We ran r²SCAN+rVV10 with HSE06 band edges on antisite Sb on the Al sublattice (SbAl) in ordered AlSb0.75As0.25 (P-43m) (at the allowed chemical potentials that minimize its formation energy) (remark: further charges may be stable) and found that its formation energy with Fermi level in mid gap is 1.49 eV.
We ran r²SCAN with HSE06 band edges on a Ti-for-vanadium substitution (Ti_V) in V2O3(SeO4)2 (C2/c) (remark: further charges may be stable) and found that its unpaired electrons (charge +3) is 0.00, its unpaired electrons (charge +2) is 1, its unpaired electrons (charge +1) is 0.00 and its unpaired electrons (charge -1) is 0.00.
We ran r²SCAN with HSE06 band edges on a Si-for-P substitution (SiP) in BaGe2P2 (P42mc) and found that its zero phonon line (electron capture at charge 0) is 0.70 eV, its relaxation energy (electron capture at charge 0) is 0.18 eV, its mean phonon energy (electron capture at charge 0) is 20 meV, its lower bound on the Huang Rhys factor (electron capture at charge 0) is 8.9, its classical barrier to nonradiative capture (electron capture at charge 0) is 0.37 eV and its emission peak if radiative (electron capture at charge 0) is 0.52 eV.
When the (001) surface of Ba2Pd(PO4)2 (C2/m) (O termination above O and Ba) is calculated with r²SCAN, the surface energy is 0.36 J/m².
When a Co-for-Ca substitution (CoCa) in olivine-type Ca2SiSe4 (4a site at (0, 0, 0)) is calculated with r²SCAN+rVV10 with HSE06 band edges, the unpaired electrons (charge 0) is 3 and the unpaired electrons (charge -1) is 2.
When the (110) surface of SrPb (Cmcm) (Sr termination above Pb) is calculated with r²SCAN, the tensile surface stress averaged over directions is 0.1 N/m.
We ran r²SCAN on the (21-34) surface of Y3ZrO6 (R-3) (Y termination above YO2, Y and Zr2O8) and found that its outer atoms move out from slab middle (Y) is -0.21 Å.
When a Mg-site vacancy (VMg) in ordered MgSn0.5Si0.5P2 (I-4) (2c (0, 0.5, 0.25)) is calculated with r²SCAN with HSE06 band edges (remark: further charges may be stable), the zero phonon line (electron capture at charge -1) is 1.18 eV, the relaxation energy (electron capture at charge -1) is 0.19 eV, the mean phonon energy (electron capture at charge -1) is 35 meV, the lower bound on the Huang Rhys factor (electron capture at charge -1) is 5.3, the classical barrier to nonradiative capture (electron capture at charge -1) is 1.32 eV and the emission peak if radiative (electron capture at charge -1) is 0.99 eV.